First-principles data

| Formula | Space group | System | Method | Result | experiment |
|---|---|---|---|---|---|
| monoclinic ScZr₄Ir₂Cu₃Sn₅ | C2, no. 5 | neutral point defect V_Cu, Cu-rich chemical potentials | r2SCAN | energy of formation 1.59 eV | - |
| tetragonal AgCd₂AlO₄ | I-4, no. 82 | - | r2SCAN | net magnetization 0.00 μB/atom | - |
| LaPd3Si | P4/nmm | (211) surface | r2SCAN | workfunction 3.67 eV | - |
| rhombohedral LiZn₂VMoO₈ | R3, no. 146 | - | r2SCAN | ΔE_f -2.12 eV per atom | - |
| orthorhombic CuAlCl₄ | Pbca, no. 61 | - | HSE06+D3 | net magnetization 0.00 μB/atom | - |
| monoclinic GeTeO₅ | P2₁/c, no. 14 | - | r²SCAN+rVV10 | effective mass of electrons 0.29 m0 | - |
| tetragonal Sc₄CO₃ | I4/mmm, no. 139 | - | r2SCAN | calculated density 4.37 g/cm3; energy above the lowest-energy combination of other phases 3 meV per atom; crystal binding energy relative to isolated atoms 6.75 eV per atom; Fermi-level density of states 0.27 per eV per atom | - |
| hexagonal Ta₂Re₂C₂N | P6₃/mmc, no. 194 | - | r2SCAN | net magnetization 0.00 μB/atom | - |
| tetragonal Ba₂Sr₄Al₃Sb₃O₁₈ | I4/mmm, no. 139 | - | r2SCAN | shear modulus G 110 GPa; Young's modulus (Y) 273 GPa | - |
| triclinic Ba₁₅Sr₈EuAs₁₆ | P1, no. 1 | - | r²SCANh | cell volume per atom 41.1 Å³/atom | - |
| ZnO | - | - | r²SCAN+rVV10 | ΔE_f -1.67 eV per atom | formation enthalpy -348.3 kJ/mol (zincite, 298 K) |
| cubic AuGaAl | F-43m, no. 216 | (331) slab | r2SCAN | surface energy σ 1.07 J/m² | - |